Computed values

crystal; space group; case; theory; interatomic distance for the most elongated W–W neighbor pair under 0% tensile strain [Å]; interatomic distance for the most elongated W–W neighbor pair under 1% tensile strain [Å]; interatomic distance for the most elongated W–W neighbor pair under 2.5% tensile strain [Å]; interatomic distance for the most elongated W–W neighbor pair under 5% tensile strain [Å]; interatomic distance for the most elongated W–W neighbor pair under 7.5% tensile strain [Å]; interatomic distance for the most elongated W–W neighbor pair under 10% tensile strain [Å]
W; Im-3m; ordered alloy with Mn on 1 of 16 W sites, neutral W15Mn cell of symmetry Pm-3m, in tension along [100], other stresses relaxed; r²SCAN; 3.153; 3.186; 3.236; 3.320; 3.405; 3.494